pair of neutral Ne and La atoms in vacuum, head-on approach along the lowest potential curve found, at the stated c.m. energy
functional: scalar-relativistic r2SCAN
remark: not checked against measurements; r2SCAN's free La atom has a configuration that isn't the lowest in CCSD(T)
distance of closest approach at 1 eV: 2.173 Å
distance of closest approach at 3 eV: 1.901 Å
distance of closest approach at 10 eV: 1.578 Å
distance of closest approach at 30 eV: 1.271 Å
distance of closest approach at 100 eV: 0.970 Å

homonuclear pair of neutral argon atoms in isolation, head-on approach along the lowest potential curve found, at the stated c.m. energy
functional: scalar-relativistic r2SCAN
remark: this method missed its lab check on noble gases' repulsion below 80 eV
distance of closest approach at 1000 eV: 0.4555 Å
distance of closest approach at 3000 eV: 0.2935 Å

pair of neutral He and As atoms in vacuum, head-on approach along the lowest potential curve found, at the stated c.m. energy
functional: scalar-relativistic CCSD(T)
remark: not checked against measurements
distance of closest approach at 1000 eV: 0.2315 Å
distance of closest approach at 3000 eV: 0.1318 Å

pair of neutral N and Cd atoms in vacuum, head-on approach along the lowest potential curve found, at the stated c.m. energy
functional: scalar-relativistic ωB97M-V
remark: not checked against measurements
distance of closest approach at 1 eV: 1.820 Å
distance of closest approach at 3 eV: 1.615 Å
distance of closest approach at 10 eV: 1.362 Å
distance of closest approach at 30 eV: 1.119 Å
distance of closest approach at 100 eV: 0.856 Å
distance of closest approach at 300 eV: 0.644 Å

an isolated pair of neutral Ga and Cd atoms, lowest electronic state found, head-on collision, by centre-of-mass energy
functional: scalar-relativistic CCSD(T)
remark: not checked against measurements
distance of closest approach at 1 eV: 2.154 Å
distance of closest approach at 3 eV: 1.933 Å
distance of closest approach at 10 eV: 1.650 Å
distance of closest approach at 30 eV: 1.388 Å
distance of closest approach at 100 eV: 1.116 Å
distance of closest approach at 300 eV: 0.878 Å

pair of neutral K and As atoms in vacuum, head-on approach along the lowest potential curve found, at the stated c.m. energy
functional: scalar-relativistic MP2
remark: not checked against measurements
distance of closest approach at 1000 eV: 0.527 Å

pair of neutral W and Bi atoms in vacuum, head-on approach along the lowest potential curve found, at the stated c.m. energy
functional: scalar-relativistic CCSD(T)
remark: not checked against measurements
distance of closest approach at 300 eV: 1.041 Å

pair of neutral In and Ba atoms in vacuum, head-on approach along the lowest potential curve found, at the stated c.m. energy
functional: scalar-relativistic CCSD(T)
remark: not checked against measurements
distance of closest approach at 1 eV: 2.561 Å
distance of closest approach at 3 eV: 2.313 Å
distance of closest approach at 10 eV: 1.958 Å
distance of closest approach at 30 eV: 1.626 Å
distance of closest approach at 100 eV: 1.279 Å
distance of closest approach at 300 eV: 1.007 Å

an isolated pair of neutral Ti and Ta atoms, lowest electronic state found, head-on collision, by centre-of-mass energy
functional: scalar-relativistic Hartree-Fock
remark: not checked against measurements
distance of closest approach at 300 eV: 0.841 Å
distance of closest approach at 1000 eV: 0.619 Å
distance of closest approach at 3000 eV: 0.4428 Å

pair of neutral Ni and Ge atoms in vacuum, head-on approach along the lowest potential curve found, at the stated c.m. energy
functional: scalar-relativistic MP2
remark: not checked against measurements
distance of closest approach at 300 eV: 0.779 Å

pair of neutral He and Tl atoms in vacuum, head-on approach along the lowest potential curve found, at the stated c.m. energy
functional: scalar-relativistic ωB97M-V
remark: not checked against measurements
distance of closest approach at 300 eV: 0.4907 Å
distance of closest approach at 1000 eV: 0.3107 Å
distance of closest approach at 3000 eV: 0.1884 Å

pair of neutral P and Rb atoms in vacuum, head-on approach along the lowest potential curve found, at the stated c.m. energy
functional: scalar-relativistic Hartree-Fock
remark: not checked against measurements
distance of closest approach at 1 eV: 2.449 Å
distance of closest approach at 3 eV: 2.166 Å
distance of closest approach at 10 eV: 1.688 Å
distance of closest approach at 30 eV: 1.364 Å
distance of closest approach at 100 eV: 1.053 Å
distance of closest approach at 300 eV: 0.763 Å

pair of neutral Na and Nb atoms in vacuum, head-on approach along the lowest potential curve found, at the stated c.m. energy
functional: scalar-relativistic PBE0
remark: not checked against measurements
distance of closest approach at 1000 eV: 0.4864 Å
distance of closest approach at 3000 eV: 0.3176 Å

pair of neutral Se and Sr atoms in vacuum, head-on approach along the lowest potential curve found, at the stated c.m. energy
functional: scalar-relativistic ωB97M-V
remark: not checked against measurements
distance of closest approach at 1000 eV: 0.621 Å
distance of closest approach at 3000 eV: 0.4377 Å

pair of neutral Sn and Te atoms in vacuum, head-on approach along the lowest potential curve found, at the stated c.m. energy
functional: scalar-relativistic r2SCAN
remark: not checked against measurements
distance of closest approach at 1 eV: 1.977 Å
distance of closest approach at 3 eV: 1.909 Å
distance of closest approach at 10 eV: 1.755 Å
distance of closest approach at 30 eV: 1.534 Å
distance of closest approach at 100 eV: 1.250 Å
distance of closest approach at 300 eV: 1.001 Å

pair of neutral He and Te atoms in vacuum, head-on approach along the lowest potential curve found, at the stated c.m. energy
functional: scalar-relativistic Hartree-Fock
remark: not checked against measurements
distance of closest approach at 1 eV: 2.120 Å
distance of closest approach at 3 eV: 1.617 Å
distance of closest approach at 10 eV: 1.203 Å
distance of closest approach at 30 eV: 0.948 Å
distance of closest approach at 100 eV: 0.689 Å
distance of closest approach at 300 eV: 0.4663 Å

pair of neutral Y and Tc atoms in vacuum, head-on approach along the lowest potential curve found, at the stated c.m. energy
functional: scalar-relativistic MP2
remark: not checked against measurements; less sure, as one determinant describes the pair poorly; far from CCSD(T), as second order isn't enough
distance of closest approach at 1 eV: 1.634 Å

pair of neutral Sc and Pt atoms in vacuum, head-on approach along the lowest potential curve found, at the stated c.m. energy
functional: scalar-relativistic Hartree-Fock
remark: not checked against measurements; lacks spin-orbit coupling, which matters here
distance of closest approach at 1 eV: 1.856 Å
distance of closest approach at 3 eV: 1.752 Å
distance of closest approach at 10 eV: 1.550 Å
distance of closest approach at 30 eV: 1.334 Å
distance of closest approach at 100 eV: 1.081 Å

pair of neutral Zn and Hf atoms in vacuum, head-on approach along the lowest potential curve found, at the stated c.m. energy
functional: scalar-relativistic Hartree-Fock
remark: not checked against measurements
distance of closest approach at 300 eV: 0.866 Å
distance of closest approach at 1000 eV: 0.652 Å
distance of closest approach at 3000 eV: 0.4763 Å

an isolated pair of neutral Mn and Mo atoms, lowest electronic state found, head-on collision, by centre-of-mass energy
functional: scalar-relativistic r2SCAN
remark: not checked against measurements
distance of closest approach at 1 eV: 1.664 Å
distance of closest approach at 3 eV: 1.533 Å
distance of closest approach at 10 eV: 1.378 Å
distance of closest approach at 30 eV: 1.207 Å
distance of closest approach at 100 eV: 0.991 Å
distance of closest approach at 300 eV: 0.794 Å

pair of neutral Ti and Ba atoms in vacuum, head-on approach along the lowest potential curve found, at the stated c.m. energy
functional: scalar-relativistic CCSD(T)
remark: not checked against measurements
distance of closest approach at 100 eV: 1.143 Å
distance of closest approach at 300 eV: 0.874 Å
distance of closest approach at 1000 eV: 0.615 Å
distance of closest approach at 3000 eV: 0.4339 Å

pair of neutral Tc and Cs atoms in vacuum, head-on approach along the lowest potential curve found, at the stated c.m. energy
functional: scalar-relativistic LDA
remark: not checked against measurements
distance of closest approach at 1 eV: 2.009 Å
distance of closest approach at 3 eV: 1.905 Å
distance of closest approach at 10 eV: 1.726 Å
distance of closest approach at 30 eV: 1.507 Å
distance of closest approach at 100 eV: 1.230 Å
distance of closest approach at 300 eV: 0.973 Å

pair of neutral Ga and Rb atoms in vacuum, head-on approach along the lowest potential curve found, at the stated c.m. energy
functional: scalar-relativistic CCSD(T)
remark: not checked against measurements
distance of closest approach at 1 eV: 2.379 Å
distance of closest approach at 3 eV: 2.087 Å
distance of closest approach at 10 eV: 1.717 Å
distance of closest approach at 30 eV: 1.395 Å
distance of closest approach at 100 eV: 1.075 Å
distance of closest approach at 300 eV: 0.823 Å

pair of neutral B and Sb atoms in vacuum, head-on approach along the lowest potential curve found, at the stated c.m. energy
functional: scalar-relativistic PBE0
remark: not checked against measurements
distance of closest approach at 1000 eV: 0.4025 Å
distance of closest approach at 3000 eV: 0.2543 Å